r2SCAN+rVV10 predicts that CaBi in #194 has an elastic stiffness constant C$_{11}$ of 57.6 GPa, an elastic stiffness constant C$_{12}$ of 31.8 GPa, an elastic stiffness constant C$_{13}$ of 18.8 GPa, an elastic stiffness constant C$_{33}$ of 89.2 GPa and an elastic stiffness constant C$_{44}$ of 21.0 GPa. DFT (r2SCAN) gives CaTi$_2$WO$_8$ in #12 an elastic stiffness constant C$_{46}$ of 1.2 GPa. DFT (r2SCAN) predicts that Cr$_5$Te$_6$Se$_2$ in #12 has an elastic stiffness constant C$_{46}$ of -3.4 GPa. DFT (r2SCAN) gives Sc$_3$Zr$_2$Zn in #123 an elastic stiffness constant C$_{11}$ of 126 GPa, an elastic stiffness constant C$_{12}$ of 36.0 GPa, an elastic stiffness constant C$_{13}$ of 54.9 GPa, an elastic stiffness constant C$_{33}$ of 102 GPa, an elastic stiffness constant C$_{44}$ of 53.2 GPa and an elastic stiffness constant C$_{66}$ of 34.7 GPa. r2SCAN+U gives SnFeMn₂O₆ in No. 1 an elastic stiffness constant C$_{11}$ of 300 GPa, an elastic stiffness constant C$_{12}$ of 154 GPa, an elastic stiffness constant C$_{13}$ of 123 GPa, an elastic stiffness constant C$_{22}$ of 283 GPa, an elastic stiffness constant C$_{23}$ of 123 GPa and an elastic stiffness constant C$_{33}$ of 265 GPa. r2SCAN+rVV10 gives C10H8O8Zn in C2/c an elastic stiffness constant C$_{44}$ of 23.2 GPa, an elastic stiffness constant C$_{55}$ of 14.8 GPa, an elastic stiffness constant C$_{66}$ of 18.9 GPa, an elastic stiffness constant C$_{15}$ of -2.1 GPa, an elastic stiffness constant C$_{25}$ of 6.3 GPa and an elastic stiffness constant C$_{35}$ of -4.1 GPa. r2SCAN+rVV10 gives SbTe$_3$ in #123 an elastic stiffness constant C$_{11}$ of 71.8 GPa, an elastic stiffness constant C$_{12}$ of 69.1 GPa, an elastic stiffness constant C$_{13}$ of 31.4 GPa, an elastic stiffness constant C$_{33}$ of 113 GPa, an elastic stiffness constant C$_{44}$ of 3.4 GPa and an elastic stiffness constant C$_{66}$ of 40.4 GPa. DFT (r2SCAN) gives Pd$_4$InGa$_3$ in #146 an elastic stiffness constant C$_{11}$ of 198 GPa, an elastic stiffness constant C$_{12}$ of 106 GPa, an elastic stiffness constant C$_{13}$ of 109 GPa, an elastic stiffness constant C$_{33}$ of 188 GPa, an elastic stiffness constant C$_{44}$ of 52.8 GPa and an elastic stiffness constant C$_{14}$ of -1.8 GPa. DFT (r2SCAN) gives Y$_2$Rh$_2$Au in #127 an elastic stiffness constant C$_{11}$ of 156 GPa, an elastic stiffness constant C$_{12}$ of 111 GPa, an elastic stiffness constant C$_{13}$ of 96.9 GPa, an elastic stiffness constant C$_{33}$ of 141 GPa, an elastic stiffness constant C$_{44}$ of 39.0 GPa and an elastic stiffness constant C$_{66}$ of 35.8 GPa. DFT (r2SCAN) gives KCu$_3$S$_2$ in #12 an elastic stiffness constant C$_{11}$ of 113 GPa, an elastic stiffness constant C$_{12}$ of 29.2 GPa, an elastic stiffness constant C$_{13}$ of 28.2 GPa, an elastic stiffness constant C$_{22}$ of 103 GPa, an elastic stiffness constant C$_{23}$ of 30.7 GPa and an elastic stiffness constant C$_{33}$ of 69.7 GPa. DFT (r2SCAN) gives YCoIn2 in Cmcm an elastic stiffness constant C$_{11}$ of 100 GPa, an elastic stiffness constant C$_{12}$ of 53.4 GPa, an elastic stiffness constant C$_{13}$ of 88.0 GPa, an elastic stiffness constant C$_{22}$ of 112 GPa, an elastic stiffness constant C$_{23}$ of 36.2 GPa and an elastic stiffness constant C$_{33}$ of 126 GPa. r2SCAN+rVV10 gives BaYCuTe2Se in Cmcm an elastic stiffness constant C$_{44}$ of 28.2 GPa, an elastic stiffness constant C$_{55}$ of 26.7 GPa and an elastic stiffness constant C$_{66}$ of 38.8 GPa.